## MnAuS2 in R-3m, No. 166, on the lattice of AuCoS2
DFT (r2SCAN) results
remark: doubtful: the cells may be in different spin or electronic states, so their differences needn't come from the stated change
average DOS within approximately ±0.2 eV of the Fermi level: 0.173 states/eV per atom

## InRh2Si in P4/mmm, on the lattice of MgRh2Si
DFT (r2SCAN) results
average DOS within approximately ±0.2 eV of the Fermi level: 0.403 states/eV per atom
average band velocity magnitude at EF: 4.776 10⁵ m/s
intraband plasma frequency ωp (isotropic average): 5.446 eV
ħω_p,ab: 5.412 eV
Drude plasma frequency for light polarized along c: 5.513 eV
direction-averaged ρλ: 12.09 10⁻¹⁶ Ω m²